CdAg2GeSe3Te [Cm, monoclinic]; HSEsol; calculated widest DOS gap near the Fermi level EF: 0.700 eV; calculated energy gap between occupied and unoccupied states: 0.700 eV
BiSb5Se3Te6 [P3m1, trigonal], neutral Se(Te) (site 5 of 6), simulation box of 45 atoms; CAM-B3LYP; calculated widest DOS gap near the Fermi level EF: 2.932 eV; calculated energy gap between occupied and unoccupied states: 2.932 eV